Task: estimate the DD-PBE0 on HSE06 geometries result for Ti substituting for Hf complexed with an interstitial Li atom in monoclinic hafnium(IV) oxide (charge 0, spin 1/2, about C1 symmetry, nucleus: Hf with 7 O at 2.06 to 2.26 Å, 3.39 Å from the atom with the most spin).
Answer: net spin on the atom (in its Voronoi cell) 0.003 electrons

Q: What does DD-PBE0 on HSE06 geometries give for As substituting for Si complexed with Cl substituting for C in 4H-carborundum in No. 186 (4H polytype, charge +1, spin 1/2, on the hexagonal site of C and the hexagonal site of Si, about Cs symmetry, nucleus: Si with 4 C at 1.88 to 1.90 Å, 2.65 Å from the atom with the most spin, mean of 2 alike)?
A: The net spin on the atom (in its Voronoi cell) is 0.050 electrons.